Simulation summary

According to rev-vdW-DF2, ZrPd4Te5Se5 (P3m1, trigonal) has an electronic DOS in a window of about ±0.4 eV centered on the Fermi energy of 0.448 states/eV per atom.

According to DFT (PBEsol), Ga3P2As (Cc, monoclinic) (under biaxial strain of -3% in the (001) plane) has a volume of 19.9 Å³ per atom.